{"compound": "fcc nickel", "system": "point defect v(Ni)[0], 27-atom cell, from the pure elements", "lab value": "Ni (Fm-3m): vacancy formation energy 1.73 eV (monovacancy, trapping model analysis, positron annihilation)", "method": "GGA-PBEsol", "E_form [eV]": 1.75}
{"compound": "GaCu3", "space_group": "P63/mmc, no. 194", "system": "point defect v(Ga)[0], 24-atom cell, Ga-rich", "method": "GGA-PBE", "E_form [eV]": 1.64}
{"compound": "Au3Co", "space_group": "Pm-3m, no. 221", "system": "point defect B(i)[0], 32-atom cell, Co-rich", "method": "MACE-MPA-0 (machine-learned potential)", "E_form [eV]": 0.37}
{"compound": "MoWO6", "space_group": "P4mm, no. 99", "system": "point defect v(W)[0], 32-atom cell, from the pure elements", "method": "r²SCAN", "remark": "doubtful: the cell's symmetry or starting geometry may have kept it from a lower structure", "E_form [eV]": 17.65}
{"compound": "Ti2TaBa3O9", "space_group": "P4/mmm, no. 123", "system": "point defect v(Ba)[0] (site 1 of 2), 30-atom cell, from the pure elements", "method": "r²SCAN", "remark": "doubtful: it includes the strain energy of another functional's geometry", "E_form [eV]": 4.39}
{"compound": "Mo2S3Se", "space_group": "P-3m1, no. 164", "system": "point defect v(S)[0] (site 3 of 3), 36-atom cell, from the pure elements", "method": "PBE+D3(BJ)", "E_form [eV]": 3.33}
{"compound": "Zn3SSeTe", "space_group": "P3m1, no. 156", "system": "point defect v(Se)[0], 24-atom cell, from the pure elements", "method": "PET-OMat-S (machine-learned potential)", "E_form [eV]": 3.26}
{"compound": "AlIn3O6", "space_group": "R3, no. 146", "system": "point defect v(In)[0] (site 2 of 3), 40-atom cell, from the pure elements", "method": "GGA-PBE", "E_form [eV]": 7.38}
{"compound": "Sn2Si4C5Ge", "space_group": "P3m1, no. 156", "system": "point defect H(i)[0], 36-atom cell, from the pure elements", "method": "SCAN", "remark": "doubtful: it includes the strain energy of another functional's geometry", "E_form [eV]": 0.52}
{"compound": "Y3Si2F", "space_group": "P-4m2", "system": "neutral Y vacancy (16-fold site), 24-atom cell, from the pure elements", "method": "SevenNet-0 (machine-learned potential)", "E_form [eV]": 2.46}
{"compound": "BiSb3SeTe5", "space_group": "Cm, no. 8", "system": "point defect Li(i)[0], 30-atom cell, from the pure elements", "method": "r2SCAN+rVV10", "remark": "doubtful: it includes the strain energy of another functional's geometry", "E_form [eV]": -0.71}
{"compound": "211 MAX phase AlNb2C", "system": "point defect C(i)[0], under -0.75% of biaxial strain in the (0001) plane (on the ordered crystal's own axes), 32-atom cell, from the pure elements", "method": "GGA-PBE", "E_form [eV]": 1.07}
{"compound": "Hf2MgCaP4", "space_group": "P4/mmm, no. 123", "system": "point defect Ca(Mg)[0], 64-atom cell, from the pure elements", "method": "GGA-PBE", "E_form [eV]": -1.11}
{"compound": "Hf2ZrSe6", "space_group": "C2/m", "system": "neutral Se vacancy (next to 1 Hf and 2 Zr), 27-atom cell, from the pure elements", "method": "MACE-MPA-0+D3(BJ) (machine-learned potential)", "E_form [eV]": 2.57}
{"compound": "CSi7", "space_group": "P-4m2", "system": "neutral Si vacancy (site 2 of 4), 32-atom cell, C-rich", "method": "PET-MAD-S 1.6 (machine-learned potential)", "E_form [eV]": 3.16}
{"compound": "AuLi2Ge", "space_group": "F-43m, no. 216", "system": "point defect v(Li)[0] (next to 4 Ge and 4 Li), 32-atom cell, from the pure elements", "method": "PBE+D3(BJ)", "remark": "doubtful: it includes the strain energy of another functional's geometry", "E_form [eV]": 1.28}
{"compound": "CoNiSi4", "space_group": "R-3m", "system": "neutral Co interstitial, 24-atom cell, from the pure elements", "method": "PET-OMat-S (machine-learned potential)", "E_form [eV]": -0.15}
{"compound": "Sn6S3SeTe2", "space_group": "P-1, no. 2", "system": "point defect S(i)[0], 24-atom cell, from the pure elements", "method": "LDA", "E_form [eV]": 1.61}
{"compound": "MgGaInO4", "space_group": "R3m, no. 160", "system": "point defect Ga(i)[0], 28-atom cell, from the pure elements", "method": "PBE+D3(BJ)", "remark": "doubtful: it includes the strain energy of another functional's geometry", "E_form [eV]": 5.59}
{"compound": "GeSi5N8", "space_group": "I-4", "system": "neutral Si vacancy (site 1 of 2), 28-atom cell, from the pure elements", "method": "SCAN", "remark": "doubtful: it includes the strain energy of another functional's geometry", "E_form [eV]": 10.24}
{"compound": "Ge2SiN4", "space_group": "Cc, no. 9", "system": "point defect Li(i)[0], 28-atom cell, from the pure elements", "method": "r²SCAN", "remark": "doubtful: it includes the strain energy of another functional's geometry", "E_form [eV]": 3.27}
{"compound": "α-hafnium nitride bromide", "system": "point defect v(Br)[0], 24-atom cell, from the pure elements", "method": "PBE+D3(BJ)", "E_form [eV]": 4.15}
{"compound": "WMoSe4", "space_group": "P-3m1", "system": "neutral Se-on-W antisite, 36-atom cell, from the pure elements", "method": "MACE-MPA-0+D3(BJ) (machine-learned potential)", "E_form [eV]": 3.93}
{"compound": "GaInN2", "space_group": "R3m, no. 160", "system": "point defect v(Ga)[0], 28-atom cell, from the pure elements", "method": "PW91", "remark": "doubtful: it includes the strain energy of another functional's geometry", "E_form [eV]": 7.05}
{"compound": "Li4PtPdGa2", "space_group": "R3m", "system": "neutral Ga vacancy (8-fold site), 32-atom cell, from the pure elements", "method": "PET-OMat-S (machine-learned potential)", "E_form [eV]": 1.64}
{"compound": "alpha-tungsten trioxide", "space_group": "P4/nmm, no. 129", "system": "point defect v(W)[0], 32-atom cell, W-rich", "method": "SCAN", "remark": "doubtful: it includes the strain energy of another functional's geometry", "E_form [eV]": 18.46}
{"compound": "Zn7MgO8", "space_group": "P3m1, no. 156", "system": "point defect H(i)[0], 48-atom cell, from the pure elements", "method": "GGA-PBEsol", "E_form [eV]": 1.11}
{"compound": "rhombohedral antimony selenide", "system": "point defect v(Sb)[0], 35-atom cell, Se-rich", "method": "PBE+D3(BJ)", "E_form [eV]": 1.17}
{"compound": "BiSb3S3Te3", "system": "neutral Sb-on-S antisite (next to 2 Bi and 1 Sb) in a sheet, 20-atom cell, from the pure elements", "method": "PET-OMat-S+D3(BJ) (machine-learned potential)", "E_form [eV]": 1.10}
{"compound": "GaAlO3", "space_group": "R32", "system": "neutral Ga vacancy, 40-atom cell, from the pure elements", "method": "GGA-PBE", "E_form [eV]": 8.33}
{"compound": "GeSi4", "space_group": "Imma", "system": "neutral Si vacancy (site 2 of 4), 30-atom cell, Ge-rich", "method": "GGA-PBE", "E_form [eV]": 3.10}
{"compound": "PbGe", "space_group": "F-43m, no. 216", "system": "point defect Pb(Ge)[0], 32-atom cell, Pb-rich", "method": "MACE-MPA-0 (machine-learned potential)", "E_form [eV]": 0.70}